HSE06 run on Nb2PdSi2 in Immm, +1.5% [100] uniaxial strain finished: average volume per atom = 15.2 Å³/atom
MACE-MPA-0 (machine-learned potential) run on TiWP2 in P-3m1 finished: average volume per atom = 14.4 Å³/atom